DFT results

Crystal; Symmetry; Case; Theory; Result
Ga2Pd4YSr; P-6m2; wavelength: 800, thickness: 10; DFT-PBEsol; "lowest plasma energy ħω_p over all polarisations 3.40 eV; ωp,mid/ωp,max (principal values) 1; reflectance at 800 nm 72 %; plasmonic quality factor −ε1/ε2 at 800 nm 1.32; CIELAB lightness 73; colour coordinate a* 7"
NbRaO3; Pm-3m; -; DFT-r2SCAN; "lowest plasma energy ħω_p over all polarisations 4.55 eV; flat-surface absorptance averaged over the solar spectrum 40 %; plasmonic quality factor −ε1/ε2 at 633 nm 2.55; reflectance at 633 nm 69 %; light transmittance τv of a layer of thickness 10 nm under daylight illumination 98 %; reflectance difference between polarizations at 633 nm 0 points"
Pd4HgIn3; P4/mmm; wavelength: 800, thickness: 10; DFT-PBEsol; "lowest plasma energy ħω_p over all polarisations 6.33 eV; reflectance at 800 nm 88 %; plasmonic quality factor −ε1/ε2 at 800 nm 3.64; CIELAB lightness 71; colour coordinate a* 7; CIE b* 0.00"
Rh2Nb3Li19Te5; P4mm; wavelength: 633, thickness: 10; DFT-r2SCAN; "lowest plasma energy ħω_p over all polarisations 0.00 eV; ωp,mid/ωp,max (principal values) 1; reflectance at 633 nm 25 %; plasmonic quality factor −ε1/ε2 at 633 nm 0.00; CIELAB lightness 55; colour coordinate a* 3"
RhLi2Sb; F-43m; -; DFT-r2SCAN; "lowest plasma energy ħω_p over all polarisations 6.37 eV; flat-surface absorptance averaged over the solar spectrum 34 %; plasmonic quality factor −ε1/ε2 at 633 nm 0.32; reflectance at 633 nm 47 %; light transmittance τv of a layer of thickness 10 nm under daylight illumination 44 %; reflectance difference between polarizations at 633 nm 0 points"
ThBa2S3; P-3m1; wavelength: 633, thickness: 200; DFT-PBEsol; "lowest plasma energy ħω_p over all polarisations 1.68 eV; ωp,mid/ωp,max (principal values) 1; spectral width of the transparent region above the lowest plasmon frequency 0.00 eV; reflectance at 633 nm 11 %; plasmonic quality factor −ε1/ε2 at 633 nm 0.00; CIELAB lightness 49"
Y2CaS3; P-3m1; -; DFT-r2SCAN; "lowest plasma energy ħω_p over all polarisations 1.76 eV; flat-surface absorptance averaged over the solar spectrum 39 %; light transmittance τv of a layer of thickness 200 nm under daylight illumination 0.0 %"
Li3B2H; Cmcm; wavelength: 633, thickness: 10; DFT-PBE; "lowest plasma energy ħω_p over all polarisations 0.83 eV; reflectance at 633 nm 38 %; plasmonic quality factor −ε1/ε2 at 633 nm 0.92; CIELAB lightness 67; colour coordinate a* 0.00; CIE b* 2"